DFT results

1. AuGaSeS (#5): SevenNet-l3i5 (machine-learned potential) average volume per atom 26.3 A^3/atom
2. CaZn₂Al₂ (#123): MACE-MPA-0 (machine-learned potential) average volume per atom 19.4 A^3/atom
3. Cs₂SrMg₂S₄ (#12): PBEsol calculated E_gap 2.72 eV
4. Ca₂GaSi (#38): optB88-vdW E_f -0.60 eV per atom
5. chalcopyrite CuBSe2 (I-42d), +1.5% biaxial strain in the (001) plane: PET-MAD-S 1.6 (machine-learned potential) average volume per atom 17.1 A^3/atom
6. Pb4GeSn3 (Cmm2): r²SCAN lowest q = 0 optical phonon frequency ν_opt (minus sign if imaginary) 13.57 1/cm
7. CsKNaAs (#164), at the lattice parameters of CsKNaP: r²SCAN (remark: without LO-TO splitting) highest Γ-point phonon frequency 177 1/cm
8. K2PbHfTe4 (P2/m): PBEsol (remark: without LO-TO splitting) highest Γ-point phonon frequency 147 1/cm
9. Ta4NbN5 (P-6m2): OFR2 average volume per atom 10.8 A^3/atom
10. ordered Rb₀.₅K₀.₅LiSe (#99): PBEsol calculated direct band gap 2.482 eV
11. TaMo₆ (#166), +2% biaxial (0001) strain at constant perpendicular cell length: PBEsol lowest q = 0 optical phonon frequency ν_opt (minus sign if imaginary) 150.0 1/cm
12. B₆Ge (#166): SCAN+rVV10 electronic density of states near the Fermi level (within about 0.4 eV) 0.115 states/eV per atom
13. Cd5S3Te2 (I-4m2), -1.5% uniaxial strain along [001]: optB88-vdW average volume per atom 29.5 A^3/atom
14. MgCd2HgSe4 (P3m1): HISS+SOC average volume per atom 27.9 A^3/atom
15. YSbS3 (P21/m): r²SCAN average volume per atom 23.3 A^3/atom
16. YAlIn2F8 (P-1): r2SCAN+rVV10 (remark: doubtful) me* 0.56 m_0
17. LaPdInGa₂ (#119): HSE06 lowest q = 0 optical phonon frequency ν_opt (minus sign if imaginary) 65.37 1/cm
18. ordered In₀.₂Al₀.₈Sb (#82): HSE06 calculated E_gap 1.74 eV
19. tetragonal SrCuO₂, uniaxial strain ε = +1.5% along [100]: HSE06 average volume per atom 13.3 A^3/atom
20. Ac₄N₂S₃ (#12): r²SCAN speed of sound (shear waves, polycrystal) 2.051 km/s, Debye characteristic temperature from elastic data 223.5 K
21. ZrGaTl₂ (#139): HSE06 bulk modulus B0 82 GPa
22. Ti₄RhPd (#123): PBEsol electronic density of states near the Fermi level (within about 0.2 eV) 0.680 states/eV per atom
23. Ir3SnPb2 (R32): PET-OMAD-S (machine-learned potential) E_f 0.14 eV per atom
24. MoV₂S₆ (#148), uniaxial strain ε = +0.8% along [11-20]: rVV10 calculated E_gap 0.00 eV